Simulation summary

| compound | system | method | remark | gallium-69 hyperfine parameter along the principal axis of weakest coupling [MHz] | intermediate-magnitude principal value of the ⁶⁹Ga hyperfine tensor [MHz] | principal value of A(⁶⁹Ga) with the greatest magnitude [MHz] |
|---|---|---|---|---|---|---|
| gallium monoarsenide | V_As–V_Ga pair, charge +1, spin 1/2, about Cs symmetry, nucleus: Ga with 4 As at 2.44 to 2.48 Å, 2.45 Å from the atom with the most spin, mean of 2 alike | HSE06 | sensitive to the k-mesh; the isotropic part lacks core polarization | -23.3 | -43.3 | -46.7 |